Computed values

Crystal & Space group & Case & Theory & Remark & ¹⁴N quadrupole coupling constant e²qQ/h [MHz] & Atomic spin population (Voronoi partitioning) [electrons] \\
\hline
sapphire (Al₂O₃) & - & Si-N pair (SiAl–NO), charge +1, spin 1/2, about C1 symmetry, nucleus: N with 1 Si at 1.80 Å and 3 Al at 1.93 to 2.16 Å, part of the defect and with the most spin & r²SCAN on HSE06 geometries & - & 5.53 & 0.799 \\
wurtzite AlN & #186 & Cr-for-Al substitution (CrAl), charge +2, spin 1/2, about Cs symmetry, nucleus: N with 1 Cr at 1.81 Å and 3 Al at 1.97 to 1.98 Å, 1.81 Å from the atom with the most spin & r²SCAN on HSE06 geometries & - & -0.98 & -0.005 \\
hexagonal GaN & - & vacancy-Mn pair (VGa–MnGa), charge +2, spin 5/2, about Cs symmetry, nucleus: N with 3 Ga at 1.93 Å, 3.89 Å from the atom with the most spin, mean of 2 alike & r²SCAN on HSE06 geometries & a state with opposed spins is lower; the ground state is unsure & 4.28 & 0.857 \\
hexagonal BN & - & C-Be pair (CB–BeB), at the measured lattice, charge -1, spin 1/2, about Cs symmetry, nucleus: N with 1 C at 1.42 Å and 2 B at 1.44 to 1.48 Å, 1.42 Å from the atom with the most spin & r²SCAN on HSE06 geometries & - & 2.35 & 0.009 \\
β-Si₃N₄ & - & vacancy-Hf pair (VN–HfSi), charge 0, spin 1/2, on the N site with 3 Si at a mean 1.73 Å, about Cs symmetry, nucleus: N with 3 Si at 1.72 to 1.73 Å, 3.82 Å from the atom with the most spin, mean of 2 alike & r²SCAN on HSE06 geometries & - & -2.19 & 0.014 \\
hexagonal La2O3 & P-3m1 & F on O's site next to N on O's site, charge -1, spin 1/2, on the O site with 6 La at a mean 2.73 Å and the O site with 4 La at a mean 2.39 Å, about Cs symmetry, nucleus: N with 4 La at 2.30 to 2.40 Å, part of the defect, 4.63 Å from the atom with the most spin & r²SCAN on HSE06 geometries & this charge is never the stable one; the defect's images may have set the spin's place & 0.82 & 0.056 \\
4H-SiC & - & N-C pair (NC–CSi), 4H polytype, charge 0, spin 1/2, on the hexagonal site of C and the quasi-cubic site of Si, about Cs symmetry, nucleus: N with 3 Si at 1.77 Å, part of the defect, 2.76 Å from the atom with the most spin & r²SCAN on HSE06 geometries & - & -2.42 & 0.022 \\